TiInAgCu2Se4 [No. 111]
functional: DFT-HSE06
remark: doubtful: the cell and its end members may not have kept one structure
ΔH_mix relative to Ag3InTiSe4 (P-43m) and Cu3InTiSe4 (P-43m): -17.25 meV/atom